crystal; case; method; remark; fractional soft-mode contribution to ε_ion along c
anatase TiO2 with 1 Bi for Ti and 1 interstitial H in 8 formula units; lowest arrangement found, stress-free, space group P1, the ideal anatase cell's axes a ≤ b; r2SCAN+rVV10; "this method missed its lab check; the cell is polar, so this may be a frozen ferroelectric's response"; 0.13